Calculated properties

wurtzite GaN [No. 186], Ta substitutional on Ga, q = +2, defect density 1×10²⁰ cm⁻³, without phonon-carrier scattering, orientational average by HSE06 (partly with r²SCAN force constants) + T-matrix and Boltzmann transport (remark: the same calculation in r2SCAN missed its lab check on dopants that give free carriers; the defect's scattering is probably a little low; from a small supercell, whose images affect the defect strongly) => κL at 200 K 145 W m⁻¹ K⁻¹, κL at 400 K 81.7 W m⁻¹ K⁻¹, κL at 600 K 59.7 W m⁻¹ K⁻¹
4H-SiC [No. 186], Cr substitutional on Si, 4H polytype, 1×10²⁰ cm⁻³ neutral defects on hexagonal Si sites, 2 unpaired electrons each, orientational average by r²SCAN + T-matrix and Boltzmann transport (remark: this method missed its lab check; leaves out scattering by the defect's spin or reorientation) => κL at 200 K 456 W m⁻¹ K⁻¹, κL at 400 K 173 W m⁻¹ K⁻¹, κL at 600 K 112 W m⁻¹ K⁻¹
diamond-cubic Ge [No. 227], B at a substitutional site, 1E20 defects/cc, defect charge -1, free-carrier scattering off by HSE06 (partly with r²SCAN force constants) + T-matrix and Boltzmann transport (remark: the same calculation in r2SCAN missed its lab check on dopants that give free carriers; from a small supercell, whose images affect the defect strongly) => κL at 200 K 77.5 W m⁻¹ K⁻¹, κL at 400 K 39.7 W m⁻¹ K⁻¹, κL at 600 K 26.7 W m⁻¹ K⁻¹
cubic diamond (C), Au at a substitutional site, charge state 0, 3 unpaired spins, defect concentration 1e20 cm⁻³ by r²SCAN + T-matrix and Boltzmann transport (remark: this method missed its lab check; leaves out scattering by the defect's spin or reorientation) => κL at 200 K 485 W m⁻¹ K⁻¹, κL at 400 K 444 W m⁻¹ K⁻¹, κL at 600 K 403 W m⁻¹ K⁻¹
zinc blende GaAs, Ca substitutional on Ga, 1E20 defects/cc, defect charge -1, free-carrier scattering off by HSE06 (partly with r²SCAN force constants) + T-matrix and Boltzmann transport (remark: the same calculation in r2SCAN missed its lab check on dopants that give free carriers; the defect's scattering is probably a little low; from a small supercell, whose images affect the defect strongly) => κL at 200 K 29.9 W m⁻¹ K⁻¹, κL at 400 K 17.7 W m⁻¹ K⁻¹, κL at 600 K 12.6 W m⁻¹ K⁻¹
cubic BP, C interstitial, 1 × 10²⁰ cm⁻³ defects in the +1 charge state, 1 unpaired electron each, excluding scattering by free carriers by HSE06 (partly with r²SCAN force constants) + T-matrix and Boltzmann transport (remark: the same calculation in r2SCAN missed its lab check on dopants that give free carriers; leaves out scattering by the defect's spin or reorientation; from a small supercell, whose images affect the defect strongly) => κL at 200 K 328 W m⁻¹ K⁻¹, κL at 400 K 153 W m⁻¹ K⁻¹, κL at 600 K 108 W m⁻¹ K⁻¹
beta-Ga2O3 [No. 12], Sb substitutional on Ga, octahedral Ga site, neutral charge state, defect concentration 1 × 10²⁰ cm⁻³, directionally averaged by r²SCAN + T-matrix and Boltzmann transport (remark: this method missed its lab check) => κL at 200 K 19.6 W m⁻¹ K⁻¹, κL at 400 K 10.4 W m⁻¹ K⁻¹, κL at 600 K 7.25 W m⁻¹ K⁻¹
zinc blende GaP, As substitutional on P, charge q = 0, n_def = 1×10²⁰ cm⁻³ by HSE06 (partly with r²SCAN force constants) + T-matrix and Boltzmann transport (remark: the same calculation in r2SCAN missed its lab check) => κL at 200 K 106 W m⁻¹ K⁻¹, κL at 400 K 54.3 W m⁻¹ K⁻¹, κL at 600 K 36.4 W m⁻¹ K⁻¹
wurtzite ZnO [No. 186], Sb substitutional on Zn, q = +3, defect density 1×10²⁰ cm⁻³, without phonon-carrier scattering, orientational average by PBEsol (partly with r²SCAN force constants) + T-matrix and Boltzmann transport (remark: the same calculation in r2SCAN missed its lab check on dopants that give free carriers; the defect's scattering is probably a little low; the change in the bonds probably reaches beyond the atoms calculated) => κL at 200 K 30.8 W m⁻¹ K⁻¹, κL at 400 K 17.9 W m⁻¹ K⁻¹, κL at 600 K 12.5 W m⁻¹ K⁻¹
zinc blende GeSi, Na interstitial, ordered structure, +1 charge state, defect concentration 1×10²⁰ cm⁻³, electron-phonon scattering neglected by r²SCAN + T-matrix and Boltzmann transport (remark: this method missed its lab check on dopants that give free carriers; the real, disordered material conducts heat much less well) => κL at 200 K 125 W m⁻¹ K⁻¹, κL at 400 K 66.7 W m⁻¹ K⁻¹, κL at 600 K 46.4 W m⁻¹ K⁻¹
zinc blende AlAs, Ga substitutional on Al, charge q = 0, n_def = 1×10²⁰ cm⁻³ by r²SCAN + T-matrix and Boltzmann transport (remark: this method missed its lab check) => κL at 200 K 84.7 W m⁻¹ K⁻¹, κL at 400 K 45.2 W m⁻¹ K⁻¹, κL at 600 K 30.4 W m⁻¹ K⁻¹
rhombohedral zinc indium gallium oxide ZnInGaO4 [No. 160], vacant O lattice site, ordered structure, O site coordinated by 1 Zn and 3 In, +2 charge state, electron-phonon scattering neglected, defect concentration 1×10²⁰ cm⁻³, directionally averaged by PBEsol (partly with r²SCAN force constants) + T-matrix and Boltzmann transport (remark: the same calculation in r2SCAN missed its lab check on dopants that give free carriers; the defect's scattering is probably a little low; the real, disordered material conducts heat much less well; a lower structure may have been missed; this charge state may not be the stable one) => κL at 200 K 30.0 W m⁻¹ K⁻¹, κL at 400 K 13.8 W m⁻¹ K⁻¹, κL at 600 K 9.01 W m⁻¹ K⁻¹
beta-Si3N4 [P63/m], B on N's site, 2c (on the threefold axis) N site, neutral, B relaxed off the site, 1e20 defects/cm³, averaged over directions by PBEsol (partly with r²SCAN force constants) + T-matrix and Boltzmann transport (remark: the same calculation in r2SCAN missed its lab check; this method makes the pure crystal's conductivity far too high) => κL at 200 K 166 W m⁻¹ K⁻¹, κL at 400 K 79.8 W m⁻¹ K⁻¹, κL at 600 K 52.9 W m⁻¹ K⁻¹
diamond cubic Si [Fd-3m], Ga on Si's site, charge -1, no free-carrier scattering, 1e20 defects/cm³ by HSE06 (partly with r²SCAN force constants) + T-matrix and Boltzmann transport (remark: the same calculation in r2SCAN missed its lab check on dopants that give free carriers) => κL at 200 K 156 W m⁻¹ K⁻¹, κL at 400 K 77.3 W m⁻¹ K⁻¹, κL at 600 K 52.5 W m⁻¹ K⁻¹
zinc blende BAs, Y substitutional on B, zero net charge, vacancy-interstitial-type complex with yttrium off-center, concentration 1x10^20 cm^-3 by r²SCAN + T-matrix and Boltzmann transport (remark: this method missed its lab check) => κL at 200 K 125 W m⁻¹ K⁻¹, κL at 400 K 78.8 W m⁻¹ K⁻¹, κL at 600 K 63.7 W m⁻¹ K⁻¹
wurtzite AlN, H substitutional on N, q = +2, defect density 1×10²⁰ cm⁻³, without phonon-carrier scattering, orientational average by PBEsol (partly with r²SCAN force constants) + T-matrix and Boltzmann transport (remark: the same calculation in r2SCAN missed its lab check on dopants that give free carriers; the defect's scattering is probably a little low) => κL at 200 K 225 W m⁻¹ K⁻¹, κL at 400 K 113 W m⁻¹ K⁻¹, κL at 600 K 79.1 W m⁻¹ K⁻¹